Computed values

compound & space group & system & method & remark & result & experimental value \\
\hline
NbNaOCl$_4$ & C2 & - & rVV10 & - & D$_{calc}$ 2.830 g cm⁻³; avg. NN distance r$_{NN}$ 2.307 Å; a 12.48 Å; b-axis length 3.961 Å; c-axis lattice parameter 6.873 Å; conventional unit cell angle β 109.0 degrees & - \\
Cd$_2$Ca$_3$SrO$_6$ & C2 & - & HSE06 hybrid DFT & - & average distance d$_{avg}$ from Ca to the 6 nearest atoms 2.395 Å; average distance d$_{avg}$ from Cd to the 6 nearest atoms 2.404 Å & - \\
AlMnSi & I4mm & - & BEEF-vdW & without LO-TO splitting & top zone-centre optical mode 490 1/cm & - \\
H$_5$NBr$_2$ & Imm2 & at 6 GPa & DD-r2SCANH & doubtful: the step to a band edge, which was taken from another method's bands, may not hold here & calculated VBM–CBM gap 7.53 eV & - \\
cubic MoBaO$_3$ & - & +1.2% biaxial strain in the (001) plane & HSE06 hybrid DFT & without LO-TO splitting & top zone-centre optical mode 578 1/cm & - \\
Nb$_2$W$_3$Ta$_2$ & R$\bar{3}$m & - & DFT (PBEsol) & - & incompressibility 247 GPa & - \\
AgPdSc & Cmcm & on the lattice of ScPdZn & WC & - & electronic density of states near the Fermi level (within about 0.2 eV) 0.590 states/eV per atom & - \\
BaTa2O6 & C2/m & - & DFT (PBEsol) & - & lowest optical phonon frequency at Γ (imaginary shown as negative) 79.25 1/cm; mean electronic dielectric constant ε$_∞$ 3.952; long-wavelength index of refraction (isotropic average) 1.988 & - \\
BaCaScNbO6 & F-43m & - & DFT (PBEsol) & doubtful: the cell and its end members may not have kept one structure & alloy formation enthalpy from the Fm$\bar{3}$m parent compounds Ba$_2$ScNbO$_6$ and Ca$_2$ScNbO$_6$ 9.282 meV/atom & - \\
AlAg$_2$Sr$_2$ & Immm & - & PET-OMAD-S (machine-learned potential) & - & lowest optical phonon frequency at Γ (imaginary shown as negative) 79.39 1/cm & - \\
Ge$_2$Sn$_5$Si & Cmm2 & -1.5% biaxial strain in the (001) plane & GFN1-xTB (tight binding) & doubtful: it relaxed to a cell whose proportions differ from the given one's by over 8% & strain energy 2.762 meV/atom; average in-plane stress (σ$_{xx}$ + σ$_{yy}$)/2 (tensile > 0) -1.057 GPa & - \\
Bi$_2$Se$_2$IBr & Pm & +0.8% uniaxial strain along [001] & DFT-LDA & without LO-TO splitting & top zone-centre optical mode 180 1/cm & - \\
HfLiRbF$_6$ & P312 & - & r2SCAN meta-GGA & - & D$_{calc}$ 4.161 g cm⁻³; avg. NN distance r$_{NN}$ 2.099 Å; a 5.393 Å; c-axis lattice parameter 6.097 Å; mean bond length between the Hf site and its 6 nearest neighbours 2.003 Å & - \\
Cd$_6$Se$_2$Te$_3$S & C2 & - & rev-vdW-DF2 & - & electronic density of states near the Fermi level (within about 0.4 eV) 0.281 states/eV per atom & - \\
rock-salt YN & Fm$\bar{3}$m & +1.2% shear strain between [001] and [110] & HSE06 hybrid DFT & - & calculated VBM–CBM gap 1.05 eV & unstrained YN (Fm-3m): band gap = 1.5 eV \\
Sc2SiTe & R3m & on the lattice of Sc2GeTe & HSE06 hybrid DFT & - & electronic density of states near the Fermi level (within about 0.2 eV) 0.133 states/eV per atom & - \\
SrKP & F$\bar{4}$3m & - & RPA@r2SCAN & - & formation energy per atom -0.80 eV/atom & - \\
As$_4$SiS$_8$ & F$\bar{4}$3m & at 0.5 GPa & PET-MAD-S 1.6 (machine-learned potential) & - & V/N 22.1 Å³ per atom & - \\
Au8SeF6 & R-3 & - & r2SCAN+D3(BJ)-ATM & - & formation energy per atom -0.52 eV/atom & - \\
SnHfO$_4$ & C2/c & -0.75% biaxial strain in the (100) plane & r2SCAN+SOC & - & strain energy 1.735 meV/atom; average in-plane stress (σ$_{xx}$ + σ$_{yy}$)/2 (tensile > 0) -3.321 GPa & - \\
Y2Ag5PtP2 & Fmm2 & - & DFT (PBEsol) & - & longitudinal sound speed in the polycrystalline material 4.203 km s⁻¹; S-wave velocity of the polycrystalline material 2.052 km s⁻¹; Debye temperature from elastic constants 258.9 K & - \\
Rh2CuAl3 & P3m1 & - & DFT (PBEsol) & - & electron-phonon resistivity at 300 K 22.1 micro-ohm cm & - \\
Cu$_4$AgTi & F$\bar{4}$3m & - & DFT (PBEsol) & - & lowest optical phonon frequency at Γ (imaginary shown as negative) 94.86 1/cm & - \\
Mn3Fe5 & R32 & - & r2SCAN meta-GGA & - & electronic density of states near the Fermi level (within about 0.2 eV) 0.671 states/eV per atom; spin polarization near the Fermi level -55.32 %; largest single-site spin moment (m$_{max}$) 3.507 μB & - \\
AgRhW$_2$ & I4/mmm & - & DFT (PBEsol) & - & calculated VBM–CBM gap 0.00 eV & - \\
RuPtO4 & Cmmm & at 4 GPa & r2SCAN meta-GGA & - & a 6.345 Å; b-axis length 6.354 Å; c-axis lattice parameter 3.125 Å; D$_{calc}$ 9.493 g cm⁻³; avg. NN distance r$_{NN}$ 1.952 Å; shortest Ru nearest-neighbour distance 1.932 Å & - \\
Sn$_3$SiO$_8$ & C2 & - & vdW-DF-C09 & doubtful & hole effective mass m$_h$* harmonically averaged over directions 5.744 m_0 & - \\
Ga$_2$Pd$_2$SrBa & P$\bar{3}$m1 & - & r2SCAN meta-GGA & doubtful & unscreened plasma frequency along c 2.699 eV & - \\
Al$_2$Ag$_2$La & I4/mmm & -1.5% biaxial strain in the (110) plane & DFT (PBEsol) & without LO-TO splitting & top zone-centre optical mode 357 1/cm & - \\
GaInSc$_2$N$_4$ & P4mm & - & DFT (PBEsol) & - & lowest optical phonon frequency at Γ (imaginary shown as negative) -88.22 1/cm & - \\
TiSi$_3$O$_8$ & Pmmm & - & PET-OMAD-S (machine-learned potential) & without LO-TO splitting & top zone-centre optical mode 908 1/cm & - \\
SnSr$_2$O$_2$SeS & Cm & +0.5% biaxial strain in the (100) plane & r2SCAN meta-GGA & without LO-TO splitting & top zone-centre optical mode 597 1/cm & - \\